MoWTe4, sheet | Stillinger-Weber (force field) | max. Γ phonon freq. (computed cell): 315.2 cm⁻¹
AlInAsSb [R3m], (11-20) facet, film thickness 6.4 Å | GGA-PBEsol | IP: 4.95 eV
BiSb3Se4Te2, neutral Se vacancy (site 1 of 4) in a sheet, 20-atom cell | rev-vdW-DF2 | IP: 5.03 eV
Al₂In₂P₃As [Amm2] | GGA-PBE | atomic volume: 24.1 Å³/atom
K2HCl [R-3m], (11-20) surface, 8.6 Å film | GGA-PBE | CBM depth below vacuum: 1.06 eV
β-AlCo, Ru_Co defect, Ru doping level: 6.25% | GGA-PBE | lattice constant a: 2.864 Å | avg. dopant–NN distance (8 neighbors): 2.506 Å | volume change per atom: 1.255 %
trigonal Se [P3₂21], neutral Liᵢ defect, supercell size: 27 atoms, reference: pure elements | revPBE+D3(BJ) (remark: doubtful: it includes the strain energy of another functional's geometry) | formation energy: -0.66 eV
Sn₂GeS₂Se₄, neutral Ge_Sn defect (next to 3 S and 3 Se) in a sheet, supercell size: 27 atoms, reference: pure elements | MACE-MPA-0+D3(BJ) (machine-learned potential) | formation energy: 0.75 eV